DFT results

* TiN(100) (clean surface), reaction [C6H5O3P]H* + Ru(EtCp)2 → [C6H5O3P]Ru(EtCp)* + EtCpH (Ru(EtCp)2 = bis(ethylcyclopentadienyl)ruthenium) at a full inhibitor layer of phenylphosphonic acid (bound by PhPO3H2 → PC6H6O3* + ½ H2; 4.5 per nm²), less one molecule per cell,, 10 Pa gas pressure, 1.78 nm² cell: transition-state theory on rev-vdW-DF2//r2SCAN+rVV10 (remark: not checked against measurements; a higher saddle may lie on the way; no saddle was found; the products lie above the transition state; with estimated vibrations) base-10 logarithm of the reactive sticking coefficient, 250 °C -25.8
* a-SiO2 with a Si-CH3 coverage of 4.1 nm⁻², reaction RuCp2 → Ru(C5H5)* + C5H5* (opening one of the surface's Si-O bonds; RuCp2 = bis(cyclopentadienyl)ruthenium), 10 Pa gas pressure, 1.45 nm² cell: transition-state theory on HSE06-D3(BJ)//r2SCAN+rVV10 (remark: r2SCAN+rVV10 missed its lab check on sticking probabilities; may include the release of crowding strain; one patch of a glass that a learned potential made; the saddle may be that of another motion; the slab may have a lower form) activation energy of the reaction from the adsorbed state, from the local Arrhenius slope at 250 °C 4.60 eV, log10(k/s⁻¹) from the adsorbed state at 250 °C -31.8, base-10 logarithm of the reverse rate coefficient in s⁻¹ at 250 °C 10.1, log10 of the forward rate per site in s⁻¹ at 250 °C, ignoring the reverse reaction -39.0
* W(110), with half a layer of O in threefold hollows (2×1), reaction Hf(NMe2)4 → Hf(NMe2)3* + NMe2* (Hf(NMe2)4 = tetrakis(dimethylamido)hafnium) at a full inhibitor layer of aniline (bound by aniline → C6H6N* + ½ H2; 3.5 per nm²), 1.70 nm² cell, gas at 10 Pa: transition-state theory on optB88-vdW//r2SCAN+rVV10 (remark: not checked against measurements; from a constrained structure, not a true saddle; the inhibitors move aside, over an unknown barrier; the product can fall back, so it assumes a further step that takes 1 s; with estimated vibrations) log10(net TOF / s⁻¹) at 150 °C, without competing reactions -28.7, log10(net TOF / s⁻¹) at 250 °C, without competing reactions -26.7, log10(net TOF / s⁻¹) at 350 °C, without competing reactions -25.7
* bare ruthenium(0001), reaction 2 SiC4H11O3* → SiC4H12O3* + C4H9 + SiHO3* at a full inhibitor layer of butyltrihydroxysilane (bound by Si(nBu)(OH)3 → SiC4H11O3* + ½ H2; 5.1 per nm²), lateral cell area: 1.57 nm²: RPBE//r2SCAN+rVV10 (remark: r2SCAN+rVV10 missed its lab check on layers' densities and losses) Ea 2.45 eV